Calculated properties

Formula	Symmetry	Case	Functional	Remark	Result
monoclinic Sr2CuP2O8	C2/m	-	PBEsol+DMFT	not the ground state	maximum dynamically screened moment of a d shell in the paramagnetic state 0.857 Bohr magnetons; max. d-shell μ_inst 0.937 Bohr magnetons
YNi2Al2	I4/mmm	-	PBEsol+DMFT	-	maximum dynamically screened moment of a d shell in the paramagnetic state 0.056 Bohr magnetons; max. d-shell μ_inst 0.986 Bohr magnetons; m*/m_band 1.140
orthorhombic LaNi2SbN	Cmcm	-	PBEsol+DMFT	-	maximum dynamically screened moment of a d shell in the paramagnetic state 0.092 Bohr magnetons; max. d-shell μ_inst 1.035 Bohr magnetons; m*/m_band 1.393
monoclinic Mn3TeO8	C2/m	-	PBEsol+DMFT	not the ground state	maximum dynamically screened moment of a d shell in the paramagnetic state 3.828 Bohr magnetons; max. d-shell μ_inst 3.921 Bohr magnetons
cubic Ta3Ir	Pm-3n	manganese on the tantalum site (MnTa), 1 in every 24 substituted	PBEsol+DMFT	-	maximum dynamically screened moment of a d shell in the paramagnetic state 1.915 Bohr magnetons; max. d-shell μ_inst 2.642 Bohr magnetons
tetragonal MnPdGa2	P4/mmm	(110) surface plane, 3.9 Å slab	PBEsol+DMFT	-	maximum dynamically screened moment of a d shell in the paramagnetic state 3.356 Bohr magnetons; max. d-shell μ_inst 3.536 Bohr magnetons
D03-ordered triiron aluminide	-	iridium on the iron site (IrFe) (next to 8 Fe), 1 in every 24 substituted	PBEsol+DMFT	-	maximum dynamically screened moment of a d shell in the paramagnetic state 2.287 Bohr magnetons; max. d-shell μ_inst 2.594 Bohr magnetons
trigonal Ta2WVS8	P3m1	-	PBEsol+DMFT	-	maximum dynamically screened moment of a d shell in the paramagnetic state 0.554 Bohr magnetons; max. d-shell μ_inst 1.830 Bohr magnetons
rhombohedral Ca2Rh3Zn	R-3m	neutral calcium on the zinc site (CaZn), calculated in a cell of 24 atoms	PBEsol+DMFT	-	maximum dynamically screened moment of a d shell in the paramagnetic state 0.093 Bohr magnetons; max. d-shell μ_inst 1.074 Bohr magnetons
trigonal Mg3ZrCu8	P3m1	cobalt on the copper site (CoCu) (site 1 of 4), 1 in every 24 substituted	PBEsol+DMFT	-	maximum dynamically screened moment of a d shell in the paramagnetic state 0.746 Bohr magnetons; max. d-shell μ_inst 1.476 Bohr magnetons
monoclinic NaRuPb2O6	P2_1/c	(001) surface plane, 12.1 Å slab	PBEsol+DMFT	-	maximum dynamically screened moment of a d shell in the paramagnetic state 1.313 Bohr magnetons; max. d-shell μ_inst 1.979 Bohr magnetons
cubic Co2GaGe	Fm-3m	neutral gallium vacancy (VGa), calculated in a cell of 32 atoms	PBEsol+DMFT	-	maximum dynamically screened moment of a d shell in the paramagnetic state 0.341 Bohr magnetons; max. d-shell μ_inst 1.386 Bohr magnetons
monoclinic Fe4Pt3Pd2	C2/m	(001) surface plane, 7.7 Å slab	PBEsol+DMFT	-	maximum dynamically screened moment of a d shell in the paramagnetic state 2.992 Bohr magnetons; max. d-shell μ_inst 3.103 Bohr magnetons
orthorhombic CrZrTaC3	Imm2	(010) surface plane, 6.7 Å slab	PBEsol+DMFT	-	maximum dynamically screened moment of a d shell in the paramagnetic state 1.869 Bohr magnetons; max. d-shell μ_inst 2.528 Bohr magnetons
tetragonal PtPd2In	P4/mmm	-	PBEsol+DMFT	-	maximum dynamically screened moment of a d shell in the paramagnetic state 0.035 Bohr magnetons; max. d-shell μ_inst 0.713 Bohr magnetons
L12 TiRh3	-	lutetium on the titanium site (LuTi), dopant: Lu, 25%	PBEsol+DMFT	-	maximum dynamically screened moment of a d shell in the paramagnetic state 0.086 Bohr magnetons; max. d-shell μ_inst 1.545 Bohr magnetons
tetragonal VRuCoGa	P4mm	neutral ruthenium vacancy (Vac_Ru), calculated in a cell of 32 atoms	PBEsol+DMFT	-	maximum dynamically screened moment of a d shell in the paramagnetic state 0.496 Bohr magnetons; max. d-shell μ_inst 1.901 Bohr magnetons
cubic Nb2CrMn	Fm-3m	-	PBEsol+DMFT	-	maximum dynamically screened moment of a d shell in the paramagnetic state 0.252 Bohr magnetons; max. d-shell μ_inst 1.937 Bohr magnetons; m*/m_band 1.305
6H-BaFeO3	-	neutral iron vacancy (VFe) (site 1 of 2), calculated in a cell of 30 atoms	PBEsol+DMFT	-	maximum dynamically screened moment of a d shell in the paramagnetic state 3.913 Bohr magnetons; max. d-shell μ_inst 4.051 Bohr magnetons
Heusler HfNi2Al	Fm-3m	-	PBEsol+DMFT	-	maximum dynamically screened moment of a d shell in the paramagnetic state 0.089 Bohr magnetons; max. d-shell μ_inst 1.013 Bohr magnetons; m*/m_band 1.232
orthorhombic MnFe2Co3	Cmmm	(010) surface plane, 4.0 Å slab	PBEsol+DMFT	-	maximum dynamically screened moment of a d shell in the paramagnetic state 3.660 Bohr magnetons; max. d-shell μ_inst 3.795 Bohr magnetons
rhombohedral Cr3GaTiSe8	R3m	-	PBEsol+DMFT	-	maximum dynamically screened moment of a d shell in the paramagnetic state 3.188 Bohr magnetons; max. d-shell μ_inst 3.407 Bohr magnetons
RbCrCl3	P-1	neutral Cr vacancy (4-fold site), 30-atom cell	PBEsol+DMFT	not the ground state	maximum dynamically screened moment of a d shell in the paramagnetic state 3.946 Bohr magnetons; max. d-shell μ_inst 4.002 Bohr magnetons
trigonal MnTi3C2As2	P3m1	neutral manganese on the arsenic site (MnAs) (next to 6 Ti), calculated in a cell of 32 atoms	PBEsol+DMFT	-	maximum dynamically screened moment of a d shell in the paramagnetic state 3.601 Bohr magnetons; max. d-shell μ_inst 3.731 Bohr magnetons